DFT results

At the HSE06 hybrid DFT level, La4TaAs2Te in P2/m shows a polycrystalline Poisson's ratio ν (Hill average) of 0.314, a longitudinal wave speed c_L in a polycrystal of 3.627 km/s, a polycrystalline transverse sound velocity of 1.889 km/s and a θ_D from elastic constants of 201.2 K.

At the rVV10 level, CdGeTe in P3m1, no. 156 shows a θ_D from elastic constants of 167.7 K.

At the r2SCAN meta-GGA level, La4AsSe3 in R-3m, no. 166 (same cell size and shape as La4AsTe3) shows a mean distance to the closest neighbouring atom of 3.172 Å and a mean Se-site bond distance (CN = 6) of 3.232 Å.

At the PET-OMAD-S (machine-learned potential) level, rock salt lutetium monobismuthide (-1.5% [001] uniaxial strain, lateral dimensions fixed) shows a wavenumber of the lowest-lying optical phonon at the Brillouin zone centre (negative if imaginary) of 97.42 cm⁻¹.

According to DFT (PBEsol), Ti2NiAl3 in R-3m has an E_f of -0.5 eV/atom.

At the rev-vdW-DF2 level, SnTeSe4 in C2/m shows a wavenumber of the lowest-lying optical phonon at the Brillouin zone centre (negative if imaginary) of 49.02 cm⁻¹.

According to HSE06 hybrid DFT, In2Ga2Sb3As in R3m, no. 160 has a theoretical energy gap of 0.0 eV.

At the AM05 level, Ca2Ni3CuSiGe in P3m1, no. 156 shows a volume of 17 Å³/atom.